Calculated properties

Compound  Symmetry  System  Method  Remark  Result
intermetallic MgHfZr  P2/m, No. 10  1/1 SL  MS-B86bl  -  density of electronic states g(E) within roughly 0.4 eV on either side of the Fermi level 0.708 states/eV per atom
gallium aluminum indium oxide (Ga2AlInO4)  R-3m, No. 166  2/2 SL  DFT-LDA  -  theoretical energy band gap 0.0 eV
K2Tl2SeS  Pmc2_1, No. 26  1/1 SL  DFT (PBEsol)  -  enthalpy of formation -0.7 eV/atom
cesium gadolinium selenide (CsGdSe2)  R-3m, No. 166  -  DFT (PBEsol)  -  volume 32 A^3/atom
francium zinc arsenide (FrZnAs)  P-6m2, No. 187  -  DFT (r2SCAN)  -  length of lattice vector a 4.262 Å; lattice parameter c 6.053 Å; ρ 6.337 g/cm³; mean NN distance 2.940 Å; mean bond length at the Zn site for 3-fold coordination 2.460 Å
MgLaCu2  P63/mmc  -  DFT (r2SCAN)  doubtful: it includes the strain energy of another functional's geometry  enthalpy of formation -0.1 eV/atom
intermetallic ScTiCuAl3  P3m1, No. 156  1/1 SL  DFT-LDA  -  density of electronic states g(E) within roughly 0.4 eV on either side of the Fermi level 0.566 states/eV per atom
gold gallium selenide (Au3GaSe4)  I-42m, No. 121  -  DFT (r2SCAN)  -  enthalpy of formation -0.1 eV/atom
indium niobium vanadium oxide (In2NbVO8)  C2/m, No. 12  2/2 SL  PET-OMAD-S (machine-learned potential)  -  polycrystalline shear modulus in the Voigt-Reuss-Hill approximation 37.14 GPa; polycrystalline Young's modulus (Hill) 95.28 GPa; ν (Hill average) 0.282; polycrystalline longitudinal sound velocity 5.001 km/s; speed of sound (shear waves, polycrystal) 2.753 km/s; Debye temperature from elastic constants 377.6 K
barium calcium indium antimonide (Ba2CaIn2Sb4)  C2/m, No. 12  -  DFT (PBEsol)  -  enthalpy of formation -0.7 eV/atom
Ti3Hf3Te4Se2  R32, No. 155  1/1 SL  DFT (r2SCAN)  -  density of electronic states g(E) within roughly 0.4 eV on either side of the Fermi level 0.292 states/eV per atom
intermetallic BaAuSn  Pnma, No. 62  -  HISS  -  theoretical energy band gap 0.0 eV